crystal	symmetry	case	functional	result
ZnCuRh₂Sc₄(101̄0) slab	No. 166	5.3 Å film	r2SCAN meta-GGA	average nearest-neighbor distance ⟨d_NN⟩ 2.619 Å; slab thickness between the outermost nuclei 4.036 Å; min. internuclear distance 2.528 Å
CrSrF₆(112̄0) slab	No. 166	7.1 Å film	r2SCAN meta-GGA	net magnetic moment μ 0.2 Bohr magnetons per atom